Computed values

Calculations on a sheet of Hf2TaNbSe8 with GGA-PBEsol (remark: doubtful: it includes the strain energy of another functional's geometry) yield a ΔE_mix vs. isostructural 2D HfTaSe4 and 2D HfNbSe4 of -1.051 meV atom⁻¹.